ωB97M-V//ωB97X-D3(BJ) predicts that gaseous MoF5(NiPr2) (name: (diisopropylamido)pentafluoromolybdenum) (remark: the ion is at best metastable) has a positive-ion energy change on relaxing from the neutral's geometry of -0.88 eV.
RPBE//rev-vdW-DF2 predicts that Rh(acac)(CO)2 adsorbed on Rh(211) precovered with 7.9 NH per nm² (1.78 nm² cell, acac: acetylacetonate) (remark: the same calculation in rev-vdW-DF2 missed its lab check on clean surfaces; an adsorbed state may be short-lived; it binds differently on the clean surface) has a ΔE_ads relative to the clean surface (positive = weaker adsorption) of 1.69 eV.
ωB97M-V//r²SCAN+rVV10 predicts that the reaction O-H* + Co(acac)3 → O-Co(acac)2* + Hacac (first ligand exchange) on hydroxylated α-cristobalite SiO2(101) with 4.9 single silanols per nm² (1.63 nm² cell) (remark: not checked against measurements; a structure isn't fully relaxed) has a best-site reaction energy including product desorption, from separated reactants to separated products (best of the sites found) of -0.20 eV.
r²SCAN gives O on N's site next to Zr on Al's site in wurtzite AlN (P63mc) (charge -2) a Bader charge of one N atom 3.8 Å from the defect center of -2.40 e and a Bader charge of one Al atom 4.7 Å from the defect center of 2.39 e.
HSE06 ΔSCF on r²SCAN+rVV10 geometries predicts that an S atom (in SH; bonded to H, and to 2 Ga of the surface) of reacted H2S (split into SH (on Ga) and H (on O)) on bare (010)-oriented β-Ga2O3 surface (coverage 0.73 per nm²) (remark: its lab check passed, but had no case like this; the surface is metastable, as it has a lower form; other products may be lower) has a S 2p3/2 core-level binding energy (CLBE, from the surface's pre-adsorption vacuum level, aligned to one measured peak) of 169.00 eV.
r²SCAN on r²SCAN+rVV10 geometries predicts that a C atom (in a molecule with no bond to the surface; bonded to 2 H, O and C) of intact adsorbed BuOH on hydroxylated α-Al2O3(0001) slab carrying 15.3 bridging OH groups per square nanometer of surface (coverage 0.73 per nm²) has a ground-state QTAIM charge of C of 0.58 e, a C Bader charge (core-hole state, incl. hole charge) of -0.54 e and a core-hole-induced increase in the adsorbate's Bader electron count (overestimates CT) of 0.08.
HSE06//r²SCAN+rVV10 predicts that the reaction HF(g) → HF(surface, split or whole) on Ge(100) 2×1 with both atoms of every dimer bearing one H, after 1.6 HF per nm² have adsorbed (1.28 nm² cell) (remark: r2SCAN+rVV10 missed its lab check on metals; a rebuilt layer, which a real surface needn't reach) has an avg. reaction energy, zero to current coverage of -0.26 eV and a mean ΔE_rxn from 0.8 nm⁻² up to this coverage of -0.40 eV.
r²SCAN on HSE06 geometries predicts that vanadium (V, which isn't a vacancy) on Si's site in 4H-SiC (P63mc) (4H polytype, charge -1, spin 1, on the quasi-cubic site of Si, about C3v symmetry, nucleus: C with 4 Si at 1.90 to 1.91 Å, 3.06 Å from the atom with the most spin) has a net spin within the atom's Voronoi cell of -0.002 electrons.
r²SCAN gives an Sb atom dissolved interstitially in amorphous Ta50C25N25 (relaxed from the largest voids, mean over sites) (remark: a learned potential made the glass) an atoms-in-molecules (AIM) charge on Sb at the saddle of the easiest diffusion jump of -0.36 e, a QTAIM atomic volume of Sb at the saddle point of the hop with the smallest migration barrier of 23.1 Å3, a magnetic moment of Sb at the easiest hop's saddle of 0 Bohr magnetons and a dNN(Sb) at the saddle point of the lowest-barrier hop of 2.36 Å.
HSE06 ΔSCF on r²SCAN+rVV10 geometries gives an F atom (in F3S; bonded to S) of reacted SF4 (split into F3S (on O and Zr) and F (on Zr)) on bare monoclinic-phase ZrO2 (-111) substrate (coverage 0.75 per nm²) (remark: its lab check passed, but had no case like this; other products may be lower) a F 1s core-level binding energy (CLBE, from the surface's pre-adsorption vacuum level, aligned to one measured peak) of 692.75 eV.
r²SCAN gives a Zn atom (bonded to 4 O; 3.09 Å from the defect) at an O vacancy holding two H (charge 0; as two H on metals; the missing O was bonded to 4 Zn; nearest metals Zn at 1.7 Å, Zn at 2.0 Å, Zn at 2.1 Å, Zn at 2.6 Å and In at 3.1 Å) in amorphous In-Zn oxide (In:Zn = 1:5) (remark: not checked against measurements; a learned potential made the glass; with the core hole its sign may differ) a Zn 1s binding energy shift in the initial-state approximation, relative to the Zn mean in the pristine film of 0.03 eV and a defect-induced initial-state shift in the Zn 1s binding energy of the same atom of -0.10 eV.
HSE gives the B_Si–Ti_Si complex in beta-Si3N4 (#176) (charge 0, spin 1/2, about Cs symmetry, nucleus: Si with 4 N at 1.73 to 1.76 Å, 3.21 Å from the atom with the most spin, mean of 2 alike) (remark: the isotropic part lacks core polarization) a smallest-magnitude principal value of the ²⁹Si hyperfine tensor of 3.75 MHz, a ²⁹Si hyperfine parameter A2 (principal values ordered by magnitude) of 5.35 MHz and a largest-magnitude principal component of A(²⁹Si) of 5.51 MHz.